Calculated properties

When BaFe2HfO6 [R3, rhombohedral] (biaxially strained by -3.6% in the (0001) plane) is calculated with DFT (PBEsol), the volume per atom is 11.6 Å3/atom.
We ran DFT (r2SCAN) on TaSi2 [I4/mmm, tetragonal] (constrained to the ZrSi2 lattice) (remark: without LO-TO splitting) and found that its highest-frequency Γ mode without LO–TO splitting is 224 cm-1.
We ran DFT (LDA) on Na2NbBiO6 [R3] (remark: doubtful: it includes the strain energy of another functional's geometry) and found that its formation energy is -2.06 eV/atom.
When CuAl7 [C2/m, monoclinic] ((001) in-plane biaxial strain of -3.6%, no out-of-plane cell relaxation) is calculated with EAM (force field), the total energy per atom referenced to zero strain is 43.66 meV/atom and the mean in-plane normal stress in the tension-positive convention is -14.55 GPa.
When K2ReF4Cl2 [P4/mmm, tetragonal] (under 4.5 GPa) is calculated with vdW-DF-cx (remark: doubtful), the D(E) averaged from about 0.2 eV below to about 0.2 eV above EF is 0.433 states/eV per atom.
When kotulskite (PdTe) [P6_3/mmc, hexagonal] is calculated with WC, the D(E) averaged from about 0.2 eV below to about 0.2 eV above EF is 0.477 states/eV per atom and the mean carrier speed at the Fermi energy is 5.974 10⁵ m/s.
When WMoC [P3m1, trigonal] (-4.5% [1-100] uniaxial strain) is calculated with DFT (PBEsol), the a is 2.933 Å, the cell length c is 4.723 Å, the D_calc is 13.43 g/cm³, the mean nearest-neighbor separation is 2.081 Å, the smallest first-neighbour distance of molybdenum is 2.078 Å and the maximum distance from Mo to its first-shell neighbors is 2.103 Å.
We ran HSEsol on ScGaAlN3 [P3m1, trigonal] and found that its calculated minimum direct band gap is 3.256 eV.
We ran DFT (r2SCAN) on V2CN [P4/mmm, tetragonal] (biaxially strained by -0.8% in the (110) plane) and found that its calculated energy gap is 0.00 eV.
We ran DFT (PBE) on Sr2H3I [P-3m1] (-2% uniaxial strain along [1-100]) and found that its average Poisson strain is 0.561 %.
When MnFePtNi [Pmmm, orthorhombic] (biaxially strained by +1.6% in the (010) plane) is calculated with DFT (PBE), the magnetization M is 1.77 μ_B/atom.
We ran SevenNet-l3i5 (machine-learned potential) on IrCo3GeSi3 [R3, rhombohedral] (under 4.5 GPa) and found that its lowest zone-center optical phonon frequency (negative if imaginary) is 101.0 cm-1.
We ran rVV10 on SbNbS4 [P-6m2, hexagonal] and found that its formation energy is -0.54 eV/atom.
When Al2In2NAs2Sb [Pmm2] is calculated with PBE+D4, the D(E) averaged from about 0.2 eV below to about 0.2 eV above EF is 0.084 states/eV per atom.
When BaPbPBr [Pmm2, orthorhombic] is calculated with DFT (r2SCAN), the lowest zone-center optical phonon frequency (negative if imaginary) is -35.85 cm-1.
We ran DFT (PBEsol) on TiO2 [Fd-3m, cubic] (biaxially strained by -1.5% in the (110) plane) and found that its calculated minimum direct band gap is 3.299 eV. Experiment gives unstrained TiO2 (anatase, I41/amd) a smallest direct gap of 3.5 eV.